First-principles data

crystal	space group	system	theory	remark	result	expt.
trigonal PbSiGe2	P3m1	-3% biaxial strain in the (11-20) plane, other dimensions held	DFT-PBE	-	density of electronic states g(E) within roughly 0.2 eV on either side of the Fermi level 0.177 states/eV per atom; ΔE vs. the undeformed cell 19.13 meV/atom; mean in-plane stress σ∥ (positive = tensile) -3.979 GPa	-
Fe	I4/mmm	-3.6% biaxial strain in the (110) plane, other dimensions held	DFT-PBE	-	density of electronic states g(E) within roughly 0.4 eV on either side of the Fermi level 1.261 states/eV per atom; ω_max(Γ) of the simulation cell 290.6 cm⁻¹; largest local spin magnetic moment μ_spin 1.270 μ_B; ΔE vs. the undeformed cell 39.09 meV/atom; mean in-plane stress σ∥ (positive = tensile) -17.53 GPa	unstrained Fe (fcc, Fm-3m): ordered moment 0.7 μB (for Fe, metastable fcc phase)
tetragonal Ge3NbO8	P-4m2	on the lattice of Hf3NbO8	WC	-	density of electronic states g(E) within roughly 0.4 eV on either side of the Fermi level 0.147 states/eV per atom	-
trigonal SnC9Si6	P3m1	-	PET-MAD-S 1.6 (machine-learned potential)	-	volume per atom 11 A^3/atom	-
Ti3C2Ge	P63/mmc	-	DFT-PBE	-	density of electronic states g(E) within roughly 0.4 eV on either side of the Fermi level 0.319 states/eV per atom	-
monoclinic MgCdZn4O6	Cm	-	DFT (LDA)	-	computed minimum direct band gap 0.648 eV	-
Ta7TiC8	Pmmm	+0.8% biaxial strain in the (001) plane	DFT-PBE	-	a-axis lattice constant 3.180 Å; cell parameter along the b axis 4.507 Å; c-axis length 12.55 Å; density 13.02 g/cc; mean nearest-neighbor separation 2.229 Å; shortest C–neighbor distance in the first coordination shell 2.214 Å	-
monoclinic ordered BaHg0.5Zn0.5O2	P2	+4.5% biaxial strain in the (100) plane, other dimensions held	DFT-PBE	doubtful	ΔE vs. the undeformed cell 30.46 meV/atom	-
orthorhombic PtNi2	Immm	-3% uniaxial strain along [100], other dimensions held	optB86b-vdW	-	density of electronic states g(E) within roughly 0.2 eV on either side of the Fermi level 1.503 states/eV per atom; mean Fermi velocity ⟨vF⟩ 2.716 10⁵ m/s; near-EF spin polarization -64.54 %; largest local spin magnetic moment μ_spin 0.651 μ_B	-
monoclinic Ca2SnTeO6	C2/m	+1.5% biaxial strain in the (001) plane	DFT-PBE	-	a-axis lattice constant 10.13 Å; cell parameter along the b axis 5.929 Å; c-axis length 5.732 Å; density 5.003 g/cc; mean nearest-neighbor separation 2.165 Å; shortest Sn–neighbor distance in the first coordination shell 2.109 Å	-
AuSbAsBr	R3m	on the lattice of AuSbAsI	TPSS	-	computed Eg 0.0 eV	-
orthorhombic Ba2PdH6	Cmce	-	PET-MAD-S 1.6 (machine-learned potential)	without LO-TO splitting	highest Γ-point phonon frequency 1788 cm⁻¹	-